{"compound": "α-cristobalite SiO2(101) with 4.9 Si-H per nm²", "system": "reaction Si-H* + SiMe3(NMe2) → Si-NMe2* + SiHMe3 (SiMe3(NMe2) = (dimethylamino)trimethylsilane), 1.63 nm² cell", "method": "ωB97M-V//r²SCAN+rVV10 with a CCSD(T) cluster correction", "remark": "r2SCAN+rVV10 missed its lab check on barriers", "apparent activation energy relative to the separated reactants [eV]": 1.05}